Computed values

monoclinic Ga5Al3As4Sb4 [No. 8], Bi_{Sb} (site 1 of 4), sublattice concentration 1/8 by DFT-r2SCAN => lattice constant a 27.45 Å, lattice constant b 4.190 Å, c 7.262 Å, mean dopant–neighbour distance over the 4 closest atoms 2.667 Å, relative change in volume per atom 0.644 %
orthorhombic Sc3CAs [No. 63], La_{Sc} (14-fold site), La doping level: 5.56% by DFT-r2SCAN => lattice constant a 3.569 Å, lattice constant b 11.26 Å, c 8.853 Å, mean dopant–neighbour distance over the 2 closest atoms 2.467 Å, relative change in volume per atom 2.681 %
monoclinic In2AlAs3 [No. 4], Fe_{Al}, sublattice concentration 1/4 by DFT-r2SCAN => lattice constant a 4.206 Å, lattice constant b 6.908 Å, c 11.10 Å, mean dopant–neighbour distance over the 4 closest atoms 2.447 Å, relative change in volume per atom -0.135 %
tetragonal Pt4Cu3Sn [No. 139] by DFT-r2SCAN => lattice constant a 4.030 Å, c 14.20 Å, crystallographic density Dx 15.70 g cm⁻³, average nearest-neighbor distance ⟨dNN⟩ 2.652 Å, minimum interatomic distance 2.623 Å
thortveitite-type YPS, Sc_{Y}, Sc doping level: 16.7% by DFT-HSE06 => lattice constant a 6.806 Å, lattice constant b 8.900 Å, c 4.720 Å, mean dopant–neighbour distance over the 6 closest atoms 2.129 Å, relative change in volume per atom -2.277 %
monoclinic Rb2Zn2OS2 [No. 12] by DFT-r2SCAN => lattice constant a 12.03 Å, lattice constant b 3.921 Å, c 7.641 Å
tetragonal Cd3ZnTe4 [No. 121], Ga_{Cd} (site 1 of 2), sublattice concentration 1/12 by DFT-r2SCAN => lattice constant a 6.455 Å, c 12.83 Å, mean dopant–neighbour distance over the 4 closest atoms 2.809 Å, relative change in volume per atom -0.064 %
stannite copper cadmium germanium selenide, Ca_{Cu}, sublattice concentration 1/8 by DFT-r2SCAN => lattice constant a 5.840 Å, c 11.33 Å, mean dopant–neighbour distance over the 4 closest atoms 2.776 Å, relative change in volume per atom 4.585 %